When hexagonal cadmium selenide is calculated with LDA (VWN), the computed min. direct gap is 0.322 eV. As measured, CdSe (P63mc) has a band gap of 1.7 eV (bulk).